crystal  case  method  remark  ²⁹Si a_iso [MHz]  A_dip(²⁹Si) (A∥ = A_iso + 2A_dip) [MHz]
Si  vanadium interstitial, charge +2, spin 3/2, about Td symmetry, nucleus: Si with 4 Si at 2.34 to 2.35 Å, 4.82 Å from the atom with the most spin, mean of 4 alike  DD-PBE0 on HSE06 geometries  the isotropic part lacks core polarization  -7.11  -0.97